Calculated properties

Task: estimate the HSE06 hybrid DFT result for Na₃ScO₃ (Pm3̄m, #221).
Answer: volume 12.7 Å³/atom